C at the Σ13 (510)[001] symmetric tilt grain boundary in bcc W, interstitial, 1.3 solute atoms per nm² by LAK + Landauer transport (remark: the same calculation in r2SCAN missed its lab check on pure metals' clean boundaries; may not be converged) -> Δγ$_{GB}$ (specific resistance change from the clean GB) 0.012 fΩ m², areal resistance 0.869 fΩ m², mean probability of electron backscattering at the interface 40.3 %, specific Landauer conductance (per unit area) 0.4640 ×10¹⁵ S/m²
amorphous mixed oxide of indium, gallium and zinc in the atomic proportions 2:1:1, In atom (neighbours O at 2.06, 2.11, 2.14 and 2.24 Å; H at 1.81 Å; nearest metal Ga at 3.05 Å; 1.81 Å from the defect) at an O vacancy holding one H (charge +1; as H on metal; the missing O was bonded to 3 In; nearest metals In at 1.9 Å, In at 2.1 Å, In at 2.3 Å, In at 3.1 Å and Ga at 3.3 Å) by LAK ΔSCF on r2SCAN geometries (remark: not checked against measurements; a learned potential made the glass; without the cell's charged background, about 0.2 eV higher per unit of positive charge) -> In 3d BE shift vs. mean In BE of the defect-free film 0.36 eV
(010) surface of YF$_3$, ligand transfer F* + TiCl4 → Cl* + TiFCl3, which hands Cl to a top Y atom (originally bonded to 8 F), 1.66 nm² cell by transition-state theory on ωB97M-V//r2SCAN+rVV10 (remark: r2SCAN+rVV10 missed its lab check on barriers; a higher saddle may lie on the way; a lower path may exist; the products lie above the transition state; the saddle may be that of another motion) -> log10(rate/s⁻¹) per free site, from the gas at 1 Torr and 250 °C 4.0, log10(rate/s⁻¹) per free site, from the gas at 1 Torr and 350 °C 3.5, log10 of the first-order rate constant in s⁻¹ for reaction of the adsorbed reactant at 150 °C 4.8, log10 of the first-order rate constant in s⁻¹ for reaction of the adsorbed reactant at 250 °C 6.3, log10 of the first-order rate constant in s⁻¹ for reaction of the adsorbed reactant at 350 °C 7.3
Rh(EtCp)(cod) adsorbed on Rh(100), cod: 1,5-cyclooctadiene by detailed balance with unit sticking on optB88-vdW//rev-vdW-DF2 (remark: the same calculation in rev-vdW-DF2 missed its lab check on binding energies; an adsorbed state has a lower form, perhaps behind a barrier) -> log10 k$_{des}$(200 °C) in s⁻¹ -3.6, log10 k$_{des}$(300 °C) in s⁻¹ 0.1, log10 k$_{des}$(400 °C) in s⁻¹ 2.7
wurtzite AlN [P6$_3$mc, No. 186], Ge-Zn pair (Ge$_\text{Al}$–Zn$_\text{Al}$), charge +1, spin 1/2, about C1 symmetry, nucleus: Zn with 4 N at 1.95 to 2.22 Å, part of the defect, 2.22 Å from the atom with the most spin by PBEsol on HSE06 geometries -> quadrupole coupling constant of ⁶⁷Zn 44.9 MHz, Voronoi spin population of the atom 0.058 electrons
amorphous TiN with one added Cu atom, relaxed from the largest voids, mean over sites by PBEsol on r2SCAN geometries (remark: the same calculation in r2SCAN missed its lab check; a learned potential made the glass; single hops understate the barrier to diffusion) -> activation energy of the lowest-barrier elementary jump 1.28 eV
zinc blende ZnS with Mg on 41.7% of the cation sites, stress-free, one quasi-random Zn28Mg20S48 cell by DFT (LDA) (remark: not checked against measurements) -> lattice parameter a 5.420 Å
one additional Co atom in an amorphous SiOₓ network with x = 1.75, mean over cells' lowest sites by DD-PBE0 on r2SCAN geometries (remark: not checked against measurements; the glass is a bond-switching model; charge or spin leaves the guest in some cells; this method may prefer other sites) -> (+2/+3) thermodynamic transition level above the valence band edge 0.23 eV
amorphous indium-zinc oxide (1:5 In:Zn), O atom (bonded to 2 In and 2 Zn; 3.45 Å from the defect) at an O vacancy with one H 2.2 Å away (charge -1; as H on metal; the missing O was bonded to 4 Zn; the metals nearest to the vacant site are Zn at 1.6 Å, Zn at 1.6 Å, Zn at 1.9 Å, Zn at 2.3 Å and Zn at 3.4 Å) by HSE06 on r2SCAN geometries (remark: such values missed their lab check; a learned potential made the glass; it may ionize in a larger cell; metals trap two of the electrons, and in HSE06 such forms are almost never as stable as charge +1) -> ¹⁷O NMR quadrupolar coupling parameter C_Q 2.27 MHz
non-crystalline Ga$_2$O$_3$, Ga atom (bonded to 4 O; 3.05 Å from the defect) at an O vacancy holding one H (charge +1; as H on metal; the missing O was bonded to 3 Ga; nearest metals Ga at 1.9 Å, Ga at 2.1 Å, Ga at 2.1 Å, Ga at 3.0 Å and Ga at 3.2 Å) by DFT-r2SCAN (remark: such values missed their lab check; a learned potential made the glass) -> C_Q(⁷¹Ga) -22.1 MHz, asymmetry parameter η of the electric field gradient tensor 0.73
Co$_2$MoB$_4$ [Immm, No. 71] by DFT-PBEsol (remark: not checked against measurements) -> spin-summed Fermi surface area 21.0 Å⁻², mean Fermi velocity v$_F$ 4.52 ×10⁵ m/s, N(E$_F$) 0.260 states/(eV atom)
amorphous mixed oxide of indium, gallium and zinc in the atomic proportions 3:1:1, O atom (bonded to 3 In; 3.66 Å from the defect) at an O vacancy holding one H (charge -1; as H on metal; the missing O was bonded to 2 In and 2 Zn; nearest metals Zn at 1.9 Å, In at 2.2 Å, In at 2.3 Å, Zn at 2.3 Å and Zn at 3.0 Å) by DFT-r2SCAN (remark: not checked against measurements; a learned potential made the glass; it may ionize in a larger cell; metals trap two of the electrons, and in HSE06 such forms are almost never as stable as charge +1; without the cell's charged background, about 0.2 eV higher per unit of positive charge; with the core hole its sign may differ) -> O 1s binding energy shift in the initial-state approximation, relative to the O mean in the pristine film -0.69 eV, change in the atom's initial-state O 1s binding energy on introducing the defect -0.27 eV
GaSb [F-43m], in biaxial tension in (111), equal strains in the plane, free along its normal by DFT-r2SCAN -> average in-plane true stress at 0.8% biaxial strain 0.96 GPa, average in-plane true stress at 2% biaxial strain 2.26 GPa, average in-plane true stress at 4% biaxial strain 4.15 GPa, average in-plane true stress at 6% biaxial strain 5.64 GPa, average in-plane true stress at 8% biaxial strain 6.80 GPa, average in-plane true stress at 10% biaxial strain 7.72 GPa
baddeleyite (ZrO$_2$), C-Y pair (C$_\text{O}$–Y$_\text{Zr}$), charge +2, spin 1/2, on the O site with 3 Zr at a mean 2.09 Å, about C1 symmetry, nucleus: O with 4 Zr at 2.13 to 2.32 Å, 2.59 Å from the atom with the most spin by DFT-HSE06 -> ¹⁷O HFC principal value A$_{ii}$ (lowest in magnitude) -5.42 MHz, ¹⁷O HFC principal value A$_{ii}$ (second largest in magnitude) -5.63 MHz, largest-magnitude principal value of the ¹⁷O hyperfine tensor -12.3 MHz, A$_{iso}$^core(¹⁷O) 1.30 MHz
monoclinic β-Ga$_2$O$_3$ (C2/m) with 8.33% of the Ga atoms replaced by Mn (3.2×10²¹ cm⁻³), periodic array of neutral dopants, site beside 6 O, at the undoped r2SCAN lattice, site symmetry m, no spin-orbit coupling by LAK on r2SCAN geometries (remark: not checked against measurements; another form is close in energy, and other methods may prefer it) -> average energy of the spin-minority Mn d-derived level within the conduction band, referenced to the valence-band maximum 4.95 eV, lower band edge of the minority-spin Mn d states inside the conduction band, above E$_V$ 4.37 eV, upper edge of the minority-spin Mn d resonance in the conduction band relative to the VBM 6.34 eV, occupation of the minority-spin Mn d state in the CB 0.0 %, fraction of the minority-spin Mn d conduction-band state localized on Mn 81 %
O vacancy near the interface of the (001) face of monoclinic HfO$_2$ on amorphous SiO$_2$, 0.8 Å into the monoclinic HfO2 from interface 2, total charge 0, reaction: among the atoms of the O vacancy + H2, a step that forms Hf-H by DFT-HSE06 (remark: one path at one site in one model; a more direct path may be much lower; a doubtful saddle; no saddle lies above both ends; not checked against measurements) -> apparent activation energy relative to the separated neutral site and gas-phase H$_2$ -0.36 eV
silicon-doped anatase TiO$_2$ (I41/amd), 6.25% Ti-site substitution, 1.8×10²¹ cm⁻³, periodic array of neutral dopants, at the undoped r2SCAN lattice, no spin-orbit coupling by HSE06 on r2SCAN geometries (remark: this method missed its lab check; other states lie between the host-like edges) -> calculated energy gap change due to doping, between the band edges of host character 0.017 eV
hydroxylated bixbyite Y2O3(111), with 3.1 bridging OH per nm², etch step *Y + *OH + HF(g) + HF(g) → *Y-F + HF(g) + H2O(g) (HF turning OH into H2O, with a second HF as the proton's relay), 1.94 nm² cell by ωB97M-V//r2SCAN+rVV10 (remark: not checked against measurements; the product is barely a minimum) -> final-state energy before desorption, relative to the separated reactants -2.33 eV, total desorption energy of both volatile products 1.73 eV
surface reaction SiHI$_2$_ads → SiHI_ads + I_ads on CoSi$_2$(110), Co/Si termination by harmonic transition-state theory on optB88-vdW//rev-vdW-DF2 (remark: the same calculation in rev-vdW-DF2 missed its lab check on barriers) -> log10 k$_{fwd}$ (s⁻¹) at 200 °C 11.7, log10 k$_{fwd}$ (s⁻¹) at 300 °C 11.8, log10 k$_{fwd}$ (s⁻¹) at 400 °C 11.9, log10 of the reverse rate constant in s⁻¹ at 300 °C, per site at unit coverages 10.2
amorphous Na$_2$Si$_2$O$_5$ with one added Ir atom, charge 0, mean over cells' lowest sites by r2SCAN+rVV10 on r2SCAN geometries (remark: not checked against measurements; a learned potential made the glass) -> insertion energy relative to bulk Ir 3.87 eV, E$_{sol}$ vs. isolated Ir atom -3.71 eV
bare Ge(100), with buckled dimers (p(2×2)), band of the umbrella of CH3 bonded to N (4 modes per cell) at the reacting site after the step Hf(NEtMe)4 → Hf(NEtMe)3* + NEtMe*, 1.3 nm² cell by rev-vdW-DF2 (remark: not checked against measurements; the product may have lower forms) -> surface-normal component of the infrared intensity per cell 5.0 km/mol
the aqueous cleavage of the Ge-Ge bond of GeH2(GeH3)-GeH3 (a cluster model of germanium) by F⁻, 6 further explicit waters, etchant at 1 mol/L, direct path with no adduct by PBE0-D3(BJ)/SMD//B3LYP-D4 (remark: this method missed its lab check; no saddle was found, so a constrained structure stands in for it; in ωB97M-V/SMD it lies below a neighboring minimum, so is no barrier from that side) -> Gibbs free energy of the first transition state (Ge-F bond formation and Ge-Ge bond cleavage) relative to the separated reactants at 25 °C 135.1 kJ/mol
clean TiN(100) surface, Cl atom (bonded to W, and to Ti of the surface; one of 4 alike) of intact adsorbed WCl5, coverage 0.86 per nm² by r2SCAN ΔSCF on r2SCAN+rVV10 geometries (remark: not checked against measurements) -> Cl 2p3/2 binding energy shift relative to Cl bonded to H in gas-phase HCl (work function of the adsorbate-free surface added) -5.49 eV, Cl 2p3/2 BE shift, initial-state part (adsorbate-free surface WF added, reference: Cl bonded to H in gas-phase HCl) -1.69 eV, Cl 2p3/2 BE shift due to final-state effects, referenced to Cl bound to H in HCl vapor (WF of the adsorbate-free surface added to the BE) -3.80 eV
periclase (MgO), Li-Li pair (Li$_\text{Mg}$–Li$_\text{Mg}$), charge -1, spin 1/2, about C2v symmetry, nucleus: O with 4 Mg at 2.04 to 2.06 Å and 2 Li at 2.10 to 2.11 Å, 3.12 Å from the atom with the most spin by PBEsol on HSE06 geometries (remark: HSE06, which gave the structure, may spread the hole too far) -> ¹⁷O isotropic hyperfine coupling constant -4.70 MHz, axial component of the ¹⁷O hyperfine tensor, (A∥ − A$_{iso}$)/2 -14.6 MHz, eQV_zz/h at the ¹⁷O nucleus -1.59 MHz, Voronoi spin population of the atom 0.097 electrons
Si$_3$H$_8$* → SiH$_3$SiHSiH$_3$* + H* on Co/Si-terminated CoSi(100) with 3.4 preadsorbed CO per nm², 1.17 nm² cell by r2SCAN+rVV10//rev-vdW-DF2 (remark: the same calculation in rev-vdW-DF2 missed its lab check on clean surfaces' barriers; an adsorbate has partly split; the barrier may be too low, as DFT didn't follow the whole path; the slab's lower magnetic state isn't used) -> reverse activation energy relative to the separately adsorbed products 1.30 eV
sphalerite (ZnS), Au dopant on a Zn site, net spin 1 μB at charge 0 and 0 μB at charge -1 by DD-r2SCAN (remark: such values missed their lab check) -> photoluminescence linewidth at 0 K for recombination of a conduction-band electron with the defect in charge state 0 0.18 eV, emission FWHM at 0 K for hole capture in charge state -1 0.16 eV
Si–N bond rupture upon HF attack on the silicon nitride model compound SiF$_3$-NHSiH$_3$ in aqueous media, 1 further explicit water, etchant at 1 mol/L, associative path by PBE0-D3(BJ)/SMD//B3LYP-D4 (remark: this method missed its lab check) -> G$_{rel}$ of the reactant complex (RC) at 25 °C, with the infinitely separated reactants set to zero 23.2 kJ/mol, Gibbs energy of activation for TS1 measured from the separated reactants (Si-F formation and H transfer, 25 °C) 34.5 kJ/mol, free energy of intermediate 1 (adduct) at 25 °C with respect to the separated reactants 31.1 kJ/mol, Gibbs free energy of the second transition state (H transfer) relative to the separated reactants at 25 °C 52.3 kJ/mol, G(INT2, adduct) − G(separated reactants) at 25 °C -25.5 kJ/mol, free energy of the Si–O bond-forming transition state TS3 relative to the isolated reactants at 25 °C -12.6 kJ/mol
an α-In2Se3-type monolayer of GaInS2Se (S-Ga-Se-In-S from the bottom), the polar form is the one with its fourfold metal below, in the reversed form with its fourfold metal above, on the polar form's lattice by PBEsol with spin-orbit coupling (remark: not checked against measurements) -> valence band maximum at the Γ point with respect to the top-surface vacuum level -5.262 eV, CBM energy at the Γ point referenced to the top-surface vacuum level -4.335 eV
reaction SiHCl$_3$* → SiHCl$_2$* + Cl* on Si-terminated NiSi$_2$(111) precovered with 8.7 Cl per nm², 1.15 nm² cell by optB88-vdW//rev-vdW-DF2 (remark: the same calculation in rev-vdW-DF2 missed its lab check on clean surfaces' barriers; the surface itself rearranges; the barrier may be too high, as the path starts above the reactants' lowest state; the layer rearranges into a higher form than its reference, and a lower one may exist) -> barrier height from the adsorbed reactant to the transition state 2.92 eV
initially bare (100) surface of NbN after replacing 7.7 N per nm² with 3 F each, removal of one surface atom as NF3(g), 0.78 nm² cell by rev-vdW-DF2//r2SCAN+rVV10 (remark: not checked against measurements; a rebuilt layer, which a real surface needn't reach; an upper bound; r2SCAN+rVV10's magnetism here may be an artefact; the slab may be too thin) -> ΔE$_{rem}$ (minimum over sites found, any ligands supplied by the surface) 13.72 eV
La on Ni's site in amorphous Ni50Zr50, mean over sites by DFT-r2SCAN (remark: a learned potential made the glass) -> Bader partial charge of lanthanum 0.11 e, La Bader volume 23.7 Å³, La magmom 0 μ_B, nearest-neighbor distance of La 2.64 Å
CuAl2 [I4/mcm], randomly placed Ir atoms on Cu sites, 2.9 per 100 lattice sites, or 9% of the Cu sites by r2SCAN on PBEsol geometries -> N(E$_F$) 0.32 states/(eV atom)